DFT results

With PBEsol ΔSCF on r2SCAN+rVV10 geometries, we obtain for a surface Al atom (bonded to 4 O, and to C of the adsorbate; 1.5 Å below the adsorbate-free surface's top heavy atom) beside intact adsorbed CH2 on amorphous Al₂O₃ with 7.2 OH groups/nm² (coverage 0.90 per nm²) (remark: one small patch, and a learned potential made the glass; the surface is metastable, as it has a lower form; at best metastable, as a reacted form is lower; a bond of the surface opens) a core-level Al 2p3/2 binding-energy shift (relative to the substrate's own line) of 0.21 eV.